formula & case & theory & remark & minimum In–In distance within the cluster [Å] & d_min to surface N [Å] & overall charge state of the cluster from Bader charge analysis [e] & ms of the cluster (Hirshfeld, net) [Bohr magnetons] & binding energy of the cluster to the surface, relative to the free cluster in the same frozen geometry (positive if bound) [eV] \\
\hline
In_2 on NH-terminated TiN(111), NH filling every site of the next N layer & lowest flat-lying form & r2SCAN+rVV10 & an idealized termination & 3.33 & 2.35 & 1.28 & 0.0 & 2.45 \\